First-principles data

Calculations on GaSb (F-43m) (in tension along [110], other stresses relaxed) with DFT-r2SCAN yield a stiffness of the softest long-wavelength acoustic mode at a tensile strain of 17.5% of 5.2 GPa.